Computed values

r²SCAN run on C2 Ca2 Rh1 (P-3m1) finished: resistivity times mean free path along worst axis = 40.3 ×10⁻¹⁶ Ω m²
r²SCAN run on Pd1 Rh3 V2 (Cmmm) finished: resistivity times mean free path along worst axis = 13.9 ×10⁻¹⁶ Ω m², spin polarisation of current = 4 %
r²SCAN run on Al2 Rh1 Sc1 (Pnma) finished: resistivity times mean free path along worst axis = 76.2 ×10⁻¹⁶ Ω m²
r²SCAN run on Fe5 Mg1 Rh6 (Immm) finished: resistivity times mean free path along worst axis = 19.5 ×10⁻¹⁶ Ω m², spin polarisation of current = 73 %
r²SCAN run on Ir12 P7 Sc2 (P-6) finished: resistivity times mean free path along worst axis = 47.1 ×10⁻¹⁶ Ω m²
r²SCAN run on P12 Ru19 Sm5 (P-62m) finished: resistivity times mean free path along worst axis = 74.6 ×10⁻¹⁶ Ω m²
r²SCAN run on Al3 Pt2 Sr1 (C2/m) finished: resistivity times mean free path along worst axis = 32.1 ×10⁻¹⁶ Ω m²
r²SCAN run on Se5 Si1 Y6 (C2/m) finished: resistivity times mean free path along worst axis = 21.8 ×10⁻¹⁶ Ω m²
r²SCAN run on Ag4 Au5 Cu1 (P4/mmm) finished: resistivity times mean free path along worst axis = 11.8 ×10⁻¹⁶ Ω m²
r²SCAN run on Ga1 Si2 Sr6 (Immm) finished: resistivity times mean free path along worst axis = 111 ×10⁻¹⁶ Ω m², spin polarisation of current = -37 %
r²SCAN run on Ga4 In1 Sn2 (C2/c) finished: resistivity times mean free path along worst axis = 57.5 ×10⁻¹⁶ Ω m²
r²SCAN run on Ca1 Ga1 Ir1 Zn1 (C2/m) finished: resistivity times mean free path along worst axis = 40.9 ×10⁻¹⁶ Ω m²
r²SCAN run on Sc2Mn4Si5 (Ibam) finished: resistivity times mean free path along worst axis = 121 ×10⁻¹⁶ Ω m²
r²SCAN run on Ag1 Ni1 Pd4 (P4/mmm) finished: resistivity times mean free path along worst axis = 14.1 ×10⁻¹⁶ Ω m², spin polarisation of current = 19 %
r²SCAN run on Sr4Pd2Cu (Cm) finished: resistivity times mean free path along worst axis = 53.9 ×10⁻¹⁶ Ω m²
r²SCAN run on Al3 Dy1 (R-3m) finished: resistivity times mean free path along worst axis = 19.4 ×10⁻¹⁶ Ω m²
r²SCAN+rVV10 run on Ge1 La3 P1 (Pmmn) finished: resistivity times mean free path along worst axis = 32.8 ×10⁻¹⁶ Ω m², spin polarisation of current = 7 %
r²SCAN run on Pd1 Ru4 Y5 (P4/mmm) finished: resistivity times mean free path along worst axis = 15.0 ×10⁻¹⁶ Ω m²
r²SCAN+rVV10 run on Ge2 P1 Te3 Y6 (C2/m) finished: resistivity times mean free path along worst axis = 48.9 ×10⁻¹⁶ Ω m²
r²SCAN run on Mg1 Pt6 Sc5 (Immm) finished: resistivity times mean free path along worst axis = 11.7 ×10⁻¹⁶ Ω m²
r²SCAN run on TaNb3Ni2 (Fmm2) finished: resistivity times mean free path along worst axis = 12.1 ×10⁻¹⁶ Ω m²
r²SCAN+rVV10 run on Cu1 In2 Mg1 Te4 (I-42m) finished: resistivity times mean free path along worst axis = 45.2 ×10⁻¹⁶ Ω m²
r²SCAN run on C1 Ga1 V2 (R3m) finished: resistivity times mean free path along worst axis = 34.9 ×10⁻¹⁶ Ω m²
r²SCAN run on Mg2 Sr1 Zn2 (C2/m) finished: resistivity times mean free path along worst axis = 17.1 ×10⁻¹⁶ Ω m²
r²SCAN run on Ga5 Ir4 Ru1 (P4/mmm) finished: resistivity times mean free path along worst axis = 23.6 ×10⁻¹⁶ Ω m²
r²SCAN run on As2 Pd1 Se3 Y6 (C2/m) finished: resistivity times mean free path along worst axis = 41.7 ×10⁻¹⁶ Ω m²
r²SCAN run on Ga2 La1 Rh1 Si1 (Imm2) finished: resistivity times mean free path along worst axis = 19.8 ×10⁻¹⁶ Ω m²
r²SCAN run on Ga6 Mg2 Sn1 (Imm2) finished: resistivity times mean free path along worst axis = 18.7 ×10⁻¹⁶ Ω m²
r²SCAN run on Co3 Ga5 Y2 (Ibam) finished: resistivity times mean free path along worst axis = 53.6 ×10⁻¹⁶ Ω m², spin polarisation of current = 7 %
r²SCAN run on Ca2 Cu1 Mg2 (Cmc21) finished: resistivity times mean free path along worst axis = 29.2 ×10⁻¹⁶ Ω m²
r²SCAN run on As4 Hf1 Pd4 Ti1 Zr1 (Pm) finished: resistivity times mean free path along worst axis = 206 ×10⁻¹⁶ Ω m²
r²SCAN run on Rh1 Ta1 V2 (Ama2) finished: resistivity times mean free path along worst axis = 16.1 ×10⁻¹⁶ Ω m²